## K2Cu3CoF12 (P-1, no. 2)
r2SCAN+U results
magnetisation: 0.094 T

## calcium monosulfide (CaS) (P63/mmc, no. 194)
DFT (r2SCAN) results
hole mass (in the ab plane): 0.73 m_e
hole mass (along c): 1.0 m_e